Within r²SCAN ΔSCF on r²SCAN+rVV10 geometries, a surface Zn atom (bonded to 3 O, and to N of the adsorbate; 0.3 Å above the adsorbate-free surface's top heavy atom) beside the adsorbed product of the step SiH2(NEt2)2 → SiH2(NEt2)* + NEt2* on bare wurtzite ZnO(10-10) (coverage 0.75 per nm²) (remark: its lab check passed, but had no case like this; the product may have lower forms) is found to have a core-level Zn 2p3/2 binding-energy shift (relative to the substrate's own line) of 0.92 eV, an initial-state part of the Zn 2p3/2 shift (relative to the substrate's own line) of 0.92 eV and a final-state (screening) part of the Zn 2p3/2 shift (relative to the substrate's own line) of 0.00 eV.